First-principles data

Calculations on a (100)-oriented surface of Fe₂CoPt in I4̄m2 (3.6 Å thin film) with DFT-r2SCAN yield a net magnetization of 2.20 μ_B/atom. Calculations on In₄AlPAs₄ in I4̄m2 with DFT-r2SCAN yield an electron effective mass of 0.05 m_0. With PET-OMat-S (machine-learned potential), we obtain for MnPt₇Si₂ in I4/mmm (remark: not the ground state) a shear modulus (VRH average) of 74.18 GPa, an aggregate Young's modulus Y (VRH) of 197.9 GPa, an elastic tensor component C11 of 278.7 GPa, an elastic tensor component C12 of 168.0 GPa, an elastic tensor component C13 of 151.8 GPa and an elastic tensor component C33 of 286.5 GPa. With N12, we obtain for Sn substituting for In (site 2 of 2) in BaIrIn2 in R3m (1 in 16) (remark: doubtful: it includes the strain energy of another functional's geometry) a ΔE_sub of -0.58 eV.